1. (11-20)-oriented AlGaNP surface (space group P3m1, trigonal), 5.3 Å thick layer: WC calculated Eg (direct) 1.233 eV
2. Mg2Cd2HgTeSe4 (space group C2), (100) surface, 19.4 Å film: DFT-PBEsol (remark: doubtful: the cells may differ in a second way, such as a distortion that only some of them made, so their differences needn't come from the stated change) CBM depth below vacuum 4.76 eV